FeMgO2 (No. 12) by DFT (PBEsol) (remark: not the ground state) → mean distance from the Mg site to its 6 nearest neighbours 2.082 Å